Calculated properties

With PBEsol on HSE06 geometries, we obtain for Ta at a substitutional site (Ta_Si) in diamond cubic Si (charge -1, spin 1, about Td symmetry, nucleus: Si with 4 Si at 2.35 to 2.36 Å, 7.72 Å from the atom with the most spin, mean of 12 alike) (remark: the isotropic part lacks core polarization) an isotropic HFCC of ²⁹Si of -1.96 MHz and an anisotropic ²⁹Si hyperfine constant b (A∥ = a + 2b) of 0.07 MHz.